| Formula | Symmetry | Method | Density of states within about 0.4 eV of the Fermi level [states/eV per atom] |
|---|---|---|---|
| Sr2Bi3 | Pnna | PBEsol | 0.352 |